A Zn atom (neighbours O at 1.94, 1.95, 1.98 and 1.99 Å; nearest metal Ga at 3.03 Å; 4.55 Å from the defect) at an O vacancy (charge +1; the missing O was bonded to 1 Ga and 2 Zn; nearest metals Ga at 1.8 Å, Zn at 2.0 Å, Zn at 2.7 Å, Zn at 2.8 Å and Zn at 2.8 Å) in amorphous Ga-Zn oxide (Ga:Zn = 1:5) was studied in HSE06 on r2SCAN geometries (remark: not checked against measurements; a learned potential made the glass; the isotropic part lacks core polarization; this form is never the stable one in HSE06), where its contact hyperfine coupling to the Zn-67 nucleus equals 7.5 MHz, its zinc-67 principal hyperfine parameter A of smallest magnitude equals 6.8 MHz, its ⁶⁷Zn hyperfine tensor eigenvalue of second-largest magnitude equals 7.2 MHz and its principal value of A(⁶⁷Zn) with the largest magnitude equals 8.4 MHz. A Ga atom (bonded to 5 O at 1.84 to 2.08 Å) in amorphous 2:2:1 indium-gallium-zinc oxide (non-defective cell, melt-quench realization 4) was studied in LAK on r2SCAN geometries (remark: such values missed their lab check; a learned potential made the glass), where its ⁷¹Ga quadrupolar coupling constant C_Q equals -13.0 MHz. The ligand transfer F* + Hacac → acac* + HF, which hands acac to a top Y atom (originally bonded to 8 F) on YF3(010) surface (1.66 nm² supercell) was studied in r2SCAN+rVV10, where its ZPE(TS) − ZPE(adsorbed state) equals -0.05 eV, its ZPE(TS) − ZPE(separated reactants) equals 0.01 eV, its zero-point energy correction to the pre-reaction adsorption energy equals 0.06 eV and its ΔE_ZPE for the reaction, from isolated reactants to isolated products equals -0.05 eV. Within r2SCAN on r2SCAN+rVV10 geometries, the adsorbed product of the step O-MoCl4* + AlHMe2 → O-MoHCl3* + AlMe2Cl (earlier: MoCl5 binds at O-H and loses Cl as HCl) on (101)-oriented α-cristobalite SiO2 with a single-silanol surface concentration of 4.9 × 10¹⁴ cm⁻² (adsorbate coverage of 0.61 per nm²) (remark: the product may have lower forms) is found to have a ΔE_vac relative to the adsorbate-free surface of 0.09 eV. interstitial O in a non-crystalline In-Ga-Zn mixed oxide (In:Ga:Zn = 3:2:1 by moles of metal) (mean over 4 sites with 2 In + 1 Ga around the defect's anion, Fermi level at the conduction band minimum, against ½O2) was studied in DFT-HSE06 (remark: a learned potential made the glass; not checked against measurements, and a related check on crystals missed), where its energy required to form the defect in charge state -2 equals -0.67 eV. An O atom (bonded to 3 In and 1 Ga; to 2 In, 1 Ga and 1 Zn without the defect; 3.82 Å from the defect) at an O vacancy (charge 0; the missing O was bonded to 2 In and 1 Ga; nearest metals In at 1.6 Å, In at 1.8 Å, Ga at 2.8 Å, In at 3.2 Å and In at 3.9 Å) in amorphous 4:1:1 indium-gallium-zinc oxide was studied in DFT-r2SCAN (remark: not checked against measurements; a learned potential made the glass; includes a lasting rearrangement of the glass; with the core hole its sign may differ), where its O 1s binding energy shift without final-state effects, relative to the O average in the defect-free film equals 0.23 eV and its defect-induced initial-state shift in the O 1s binding energy of the same atom equals 0.24 eV. Within RPBE ΔSCF on r2SCAN+rVV10 geometries, a C atom (bonded to 3 H and C) of intact adsorbed EtCOOH on NiAl(110) (clean surface) (adsorbate coverage of 1.08 per nm²) (remark: not checked against measurements; the hole is probably overscreened in this small cell; a charge-transfer final state, so the main line may lie higher) is found to have a C 1s binding energy plus adsorbate-free surface work function, minus the 1s binding energy of C bonded to 3 H and C in gaseous propionic acid of -0.19 eV. Within ωB97M-V//PBE0-D3(BJ), the gas-phase reaction WCl5(NH2) → WCl4(NH2) + Cl is found to have a bond strength as the dissociation enthalpy at T = 298 K of 166.7 kJ mol⁻¹, a ΔG (298 K, 1 bar) of 125 kJ mol⁻¹, a ΔG (500 K, 1 bar) of 96 kJ mol⁻¹ and a ΔG (700 K, 1 bar) of 67 kJ mol⁻¹. Te on Si's site in diamond cubic Si [Fd-3m] (charge +1, spin 1/2, about Td symmetry, nucleus: Te with 4 Si at 2.64 to 2.65 Å, part of the defect, 2.64 Å from the atom with the most spin) was studied in DFT-HSE06 (remark: probably depends on the cell's size; sensitive to the k-mesh; the isotropic part lacks core polarization; in a test radical the isotropic part was over 25% off the all-electron value), where its principal ¹²⁵Te hyperfine value (smallest in size) equals -3645 MHz, its principal ¹²⁵Te hyperfine value (middle in size) equals -3645 MHz and its principal ¹²⁵Te hyperfine value (largest in size) equals -3645 MHz. Si–N bond cleavage in Si(CH3)(OH)2-NHSiH3 (a cluster model of SiCN) by HF in aqueous solution (associative attack at 1 molar etchant, with 3 more water molecules included explicitly) was studied in r2SCAN-D4/SMD//B3LYP-D4 (remark: this method missed its lab check), where its Gibbs free energy of association of the separated reactants into the reactant complex at 25 °C equals 21.4 kJ mol⁻¹, its ΔG_TS1 relative to the sum of the isolated reactants (Si–F bond making, T = 25 °C) equals 44.9 kJ mol⁻¹, its Gibbs free energy of the intermediate (adduct) relative to the separated reactants at 25 °C equals -2.7 kJ mol⁻¹, its ΔG_TS2 relative to the free reactants (Si-N breaking, T = 25 °C) equals 4.6 kJ mol⁻¹ and its Gibbs free energy change from the separated reactants to the product complex at 25 °C equals -40.0 kJ mol⁻¹. Within B2GP-PLYP-D3(BJ)//ωB97X-D3(BJ), F⁻ production by DEA to gas-phase SnH2F2 with SnH2F as the neutral fragment (remark: not checked against measurements) is found to have a thermodynamic energy threshold E_thr at 0 K of 1.67 eV. Within r2SCAN on HSE06 geometries, a C–C defect pair (C_O–C_O) in monoclinic Ga2O3 (charge -1, spin 1/2, on the O site with 3 Ga at a mean 1.87 Å and the O site with 3 Ga at a mean 1.87 Å, about C2h symmetry, nucleus: O with 4 Ga at 1.86 to 2.25 Å, 2.8 Å from the atom with the most spin, mean of 4 alike) (remark: in a test radical the isotropic part was over 25% off the all-electron value) is found to have a ¹⁷O hyperfine coupling (A_xx + A_yy + A_zz)/3 of 1.08 MHz and an axial component of the ¹⁷O hyperfine tensor, (A∥ − A_iso)/2 of -1.41 MHz. Within PBE0-D3(BJ)//ωB97X-D3(BJ), gaseous PtF5 (name: platinum pentafluoride) (remark: not checked against measurements) is found to have a vertical ionization energy of 13.04 eV, an IP_ad of 12.89 eV, a vertical electron affinity of 5.27 eV, an electron affinity E(optimized neutral) − E(optimized anion) of 5.53 eV and a vertical photodetachment energy of the anion of 5.84 eV. Within RPBE//rev-vdW-DF2, NH2(ads) → NH(ads) + H(ads) on CoAl(110) with mixed Al/Co termination is found to have an activation energy from the adsorbed reactant of 0.65 eV. *BH3 → *BH2 + *H on Ru(0001) predosed with chlorine to 5.9 atoms nm⁻² (supercell area of 1.02 nm²) was studied in harmonic transition-state theory on rev-vdW-DF2 (remark: this method missed its lab check on clean surfaces' barriers), where its log10 of the forward rate coefficient in s⁻¹ at 200 °C equals 12.0, its log10 of the forward rate coefficient in s⁻¹ at 300 °C equals 12.3, its log10 of the forward rate coefficient in s⁻¹ at 400 °C equals 12.5 and its log10 of the reverse rate constant in s⁻¹ at 300 °C, per site at unit coverages equals 9.4. Br migration by the interstitial mechanism in HfO2 [Pca21] (path: the lowest for long-range travel along one line, charge +1) was studied in DFT-HSE06 (remark: not checked against measurements), where its migration barrier E_m equals 1.21 eV. Within rev-vdW-DF2, SiClI* → SiI* + Cl* on the Si-terminated TaSi2(10-12) surface (remark: not checked against measurements) is found to have a reaction energy with each species adsorbed separately of -0.76 eV. CI⁺ formation from gas-phase CFI (e⁻ + CFI → CI⁺ + F + 2e⁻) was studied in ωB97M-V//ωB97X-D3(BJ), where its thermodynamic energy threshold E_thr at 0 K equals 13.59 eV. Within DFT-r2SCAN, vacancy-mediated migration of Al in NbN [P-6m2, #187] (substitutional on the Nb site, paired with V_Nb) (remark: not checked against measurements; activation energies built on it missed their lab check) is found to have an activation energy for migration within the (001) plane of 2.70 eV, an upper bound on the migration barrier for three-dimensional diffusion of 3.64 eV and a maximum saddle-point energy of the dopant-moving jumps, with the lowest dopant–vacancy pair as zero of 1.03 eV. Within ωB97M-V/SMD//B3LYP-D4 with no outer waters, the aqueous equilibrium [Si(OH)4] + C6H6O ⇌ [Si(C6H5O)(OH)3] + H2O (ligand, in any protonation state: phenolate) (remark: not checked against measurements, and ωB97M-V/SMD's mean absolute error on binding constants is 8.1 log units) is found to have a log_10 K (25 °C) of -3.7 and a standard Gibbs free energy change for the reaction at 25 °C of 21.0 kJ mol⁻¹. B absorbed interstitially just under the (111) surface of Al (2.0 B atoms/nm², lowest-energy site 2.15–4.3 Å below the surface) was studied in RPBE on rescaled rev-vdW-DF2 geometries (remark: the same calculation in rev-vdW-DF2 missed its lab check on pure metals), where its boron absorption energy (gas reference: BH3 minus 3/2 H2, negative for exothermic uptake) equals 0.33 eV. Si-O bond breaking by OH⁻(aq) in SiO2 modeled as a Si(OH)2F-OSi(OH)3 cluster (1 further explicit water, etchant at 1 mol/L, associative path) was studied in ωB97M-V/C-PCM//B3LYP-D4 (remark: this method missed its lab check; with so few waters the separated reactants lie too high, so the etchant seems too reactive), where its Gibbs free energy barrier at 25 °C (largest rise from the reactants or any preceding minimum) equals 43.0 kJ mol⁻¹ and its per-bond log10 TST rate (rate in s⁻¹) for 1 M etchant at T = 25 °C equals 5.3. N replacing one Si atom near the interface of the SiO2/Si(001) stack after H addition (in the silicon, 2.8 Å away from interface 1) was studied in DFT-HSE06 (remark: one site in one model; includes a wider rearrangement of the stack; not checked against measurements), where its binding energy of H relative to a free H atom (positive if bound), charge state 0 before and after binding equals 3.16 eV, its binding energy relative to an isolated H atom with the Fermi level at the Si valence band maximum (positive = bound) equals 3.09 eV, its hydrogen binding energy referenced to the free atom for a Fermi level in the middle of the silicon band gap (positive when bound) equals 3.15 eV and its energy required to remove H as a free atom with E_F at the bottom of the Si conduction band equals 2.59 eV. Within DFT-r2SCAN, polar o-Hf0.5Zr0.5O2 with 6.25% of the cations replaced by La and 1.56% of the O sites left vacant as compensation ((001) film, +2% biaxial strain, Hf15Zr15La2O63 SQS cell, single domain, axis 1 = long axis, axis 3 ∥ P (fluorite reference)) (remark: not checked against measurements) is found to have a d33,f (clamped film, out-of-plane) of -6.76 pm/V.